BaRuGa6 (space group P4/mmm) was studied in SevenNet-0 (machine-learned potential), where its bulk modulus equals 62 GPa. Within HISS, N-Nb2O5 (space group C2/m) (+2% biaxial strain in the (001) plane, other dimensions held) is found to have a mean electron effective mass of 0.79 m_e. When Nb2O5 (α) is measured, the electron mass is 4 m_e (oxygen-deficient, n-type, Seebeck effect). Within HSE12s, NaCuHgSiS4 (space group I-4) (on the lattice of CuAgHgSiS4) is found to have a computed smallest direct gap of 2.199 eV. Na2PdO3 (space group C2/m) was studied in MACE-MPA-0 (machine-learned potential), where its bulk modulus equals 87 GPa. L10 NiFe (space group P4/mmm) (+2.25% uniaxial strain along [110]) was studied in r2SCAN, where its density of states within about 0.2 eV of the Fermi level equals 0.611 states/eV per atom, its mean Fermi velocity equals 5.264 10⁵ m/s, its spin polarisation near the Fermi level equals -55.91 % and its largest spin moment on one atom equals 2.956 μB. As measured, unstrained Fe0.5Ni0.5 (alloy, Fm-3m) has an ordered moment of 2.6 μB (for Fe, neutron diffraction and magnetometry). Within BEEF-vdW, PbMg2Cl6 (space group P-31m) (+2.25% shear strain between [1-100] and [11-20]) is found to have a median energy of the optical transitions of 9.007 eV, an energy relative to the unstrained cell of 0.675 meV/atom and a shear stress of 0.364 GPa. FeMn3Pd3 (space group Cm) was studied in PET-OMat-S (machine-learned potential) (remark: not the ground state; without LO-TO splitting), where its highest zone-center phonon frequency equals 248 cm-1. Within HSE06, Sc3Ni2Ag (space group P4/mmm) is found to have a density of states within about 0.2 eV of the Fermi level of 0.464 states/eV per atom. Within PBEsol, Ag3NO3Se (space group R3c) is found to have a hole mass (harmonic mean over directions) of 1.396 m_e. Within HLE17, SiGe3N4O2 (space group P1) (+3% biaxial strain in the (001) plane) is found to have a computed smallest direct gap of 3.232 eV. Ni2AuCuIn8 (space group P422) was studied in HSEsol, where its computed band gap equals 0.00 eV. Within r2SCAN, ε-Fe3N (spins up-up-down-down) is found to have a net magnetic moment of 0.00 μB/atom. Experimentally, Fe3N (ε, P6322) has a saturation moment per atom of 1.5 μB. SrBi2O6 (space group P-31m) (+2% uniaxial strain along [11-20]) was studied in PBEsol, where its onset of strong absorption (10 per μm) equals 2.396 eV, its reflectance at 589 nm equals 20.21 %, its refractive index at 589 nm equals 2.588, its extinction coefficient at 589 nm equals 0.316, its refractive index at 193 nm equals 2.405 and its extinction coefficient at 193 nm equals 0.699. Within r2SCAN, Sr3Au2Zn2As4 (space group P-3m1) is found to have a computed band gap of 0.00 eV. Co3Cu (space group P-6m2) (+0.8% biaxial strain in the (0001) plane) was studied in MEAM (force field), where its energy relative to the unstrained cell equals 1.423 meV/atom and its mean in-plane stress, positive in tension equals 2.506 GPa. HfAsO4F (space group C2/m) was studied in r2SCAN (remark: doubtful), where its mean electron effective mass equals 0.78 m_e.